r²SCAN+rVV10 run on Zr(NMe2)4 adsorbed on fluorinated bixbyite Y2O3(111), with 3.1 bridging F per nm², not dissociated, surface concentration 0.52E14 cm-2 finished: net Bader charge on the adsorbate = -0.05 e, vacuum level shift on adsorption = -0.12 eV